Q: What does PET-OMAD-S (machine-learned potential) give for orthorhombic BaSrMgAs2 in Cmc2_1?
A: The ΔE_f is -1.1 eV per atom.